Q: What does r2SCAN give for Mn2PtNi5 (Pmmm) (+2% uniaxial strain along [100])?
A: The net magnetization is 1.37 Bohr magnetons per atom.

Q: What does PBEsol give for Au$_{3}$Mn$_{2}$Ni$_{3}$ (P-4m2)?
A: The net magnetization is 1.14 Bohr magnetons per atom.

Task: estimate the PBE result for MnPd$_{3}$ (Pm-3m) (lattice fixed to that of MnNi$_{3}$).
Answer: net magnetization 0.97 Bohr magnetons per atom

Q: What does PBE give for CaIn$_{4}$Ni (Cmcm)?
A: The net magnetization is 0.00 Bohr magnetons per atom.

Q: What does PBE give for Al$_{2}$Co$_{8}$NbW (P3m1)?
A: The net magnetization is 0.24 Bohr magnetons per atom.

Q: What does PBE+U give for K$_{2}$Ni$_{2}$O$_{7}$Sb$_{2}$ (P-3m1)?
A: The net magnetization is 0.00 Bohr magnetons per atom.

Task: estimate the PBEsol result for Co$_{2}$Hf (Fd-3m) (remark: doubtful).
Answer: net magnetization 0.14 Bohr magnetons per atom

Task: estimate the rVV10 result for SnTe$_{4}$V (P3m1).
Answer: net magnetization 0.26 Bohr magnetons per atom

Q: What does PBEsol give for CoMnNi$_{6}$ (P4/mmm)?
A: The net magnetization is 1.13 Bohr magnetons per atom.

Task: estimate the PBE+U result for GdPd3As2 (C2/m).
Answer: net magnetization 0.40 Bohr magnetons per atom

Q: What does r2SCAN give for HfVO4 (P-4m2) (on the lattice of HfSnO4)?
A: The net magnetization is 0.17 Bohr magnetons per atom.

Task: estimate the WC+SOC result for CoRh (Pm-3m).
Answer: net magnetization 1.53 Bohr magnetons per atom

Task: estimate the PBE result for Al$_{12}$LuMg$_{12}$Mn$_{4}$ (I-42m).
Answer: net magnetization 0.00 Bohr magnetons per atom

Task: estimate the PBE+U result for La3Ni2O7 (Cmcm).
Answer: net magnetization 0.25 Bohr magnetons per atom

Task: estimate the LDA result for VSeTe (P-6m2) (-3.6% biaxial strain in the (0001) plane).
Answer: net magnetization 0.22 Bohr magnetons per atom

Task: estimate the r2SCAN result for bcc Co.
Answer: net magnetization 1.91 Bohr magnetons per atom
Experimentally, it has a saturation moment per atom of 1.41 μB (bcc).